Calculated properties

When Bi2Te3 (C2/m) is calculated with HSE06 + SOC, the undoped electrical conductivity over relaxation time at 300 K is 0.19 ×10¹⁸ per Ω m s, the undoped electrical conductivity over relaxation time at 600 K is 2.0 ×10¹⁸ per Ω m s and the undoped electrical conductivity over relaxation time at 900 K is 5.3 ×10¹⁸ per Ω m s. When hole carriers in ZnYF5 (C2/c) is calculated with HSE06 + SOC, the thermopower at 600 K for a doping level of 1e+18 cm⁻³ is 732 μV/K, the thermopower at 600 K for a doping level of 1e+19 cm⁻³ is 533 μV/K, the thermopower at 600 K for a doping level of 1e+20 cm⁻³ is 335 μV/K and the thermopower at 600 K for a doping level of 1e+21 cm⁻³ is 138 μV/K. When HgZnS2 (Pmn21) is calculated with r²SCAN + SOC (remark: The undoped crystal's own electrons and holes change the coefficient by 10 μV/K or more up to 10¹⁸ per cm³ at 900 K, and the second set's often at heavier doping and lower temperature too. Those values hang on the gap, and on giving electrons and holes the same relaxation time. r2SCAN usually makes a gap too narrow. HSE06 gives these bands a gap of 1.48 eV), the carrier concentration n = p in the undoped material at 600 K is 5.2e+15 per cm³ and the carrier concentration n = p in the undoped material at 900 K is 1.6e+17 per cm³. We ran r2SCAN on CsZn4(BO3)3 (P2/c) (at 300 K) and found that its median MFP of heat-carrying phonons is 22 nm, its median velocity of the phonons responsible for heat conduction is 1.9 km/s and its κ-weighted median phonon relaxation time is 9.0 ps.